{"formula": "additional B atom in a-Ti42Si8N50", "case": "in one cell, at the highest saddle of the easiest endless path, with nearby atoms N 1.39, Si 1.90, Si 2.14, Ti 2.15 Å away, without zero-point energy", "xc": "RPBE on rescaled r2SCAN geometries", "remark": "not checked against measurements; a cell of the glass isn't fully settled; the settled glass's own saddles weren't calculated, which makes the barrier unsure; for H in metallic glasses such barriers are mostly above the measured ones; a learned potential made the glass", "activation energy of permeation (per atom, from α-rhombohedral B) [eV]": 2.06}